DFT results

SOGGA run on rock-salt CrC, -1.6% (110) biaxial strain finished: volume = 8.0 Å³/atom
hybrid DFT (HSE06) run on CrMo3Ru2 (R-3m), -2.4% (11-20) biaxial strain finished: volume = 14.0 Å³/atom
DFT (PBEsol) run on CdHgC4N4Se3S (P1) finished: volume = 23.0 Å³/atom
DFT (r2SCAN) run on Y2CuZnAs2O2 (P-4m2) finished: volume = 16.8 Å³/atom
DFT (PBEsol) run on ZrV2Ru3 (P4/mmm) finished: volume = 14.5 Å³/atom
MS1 run on WRu (P4/nmm) finished: volume = 14.7 Å³/atom
hybrid DFT (HSE06) run on Ti4MoCo3 (P4/mmm) finished: volume = 13.5 Å³/atom
vdW-DF2 run on Zr2MoSi6 (C222) finished: volume = 16.7 Å³/atom
DFT (PBEsol) run on CdMgSSe (P-4m2) finished: volume = 25.3 Å³/atom
vdW-DF-cx run on Lu2RhNi3 (R-3m) finished: volume = 14.9 Å³/atom
DFT (r2SCAN) run on Hf2Ge (I4/mcm), -1% (001) biaxial strain finished: volume = 18.9 Å³/atom
TM run on CsRbH2Se2 (P1) finished: volume = 30.0 Å³/atom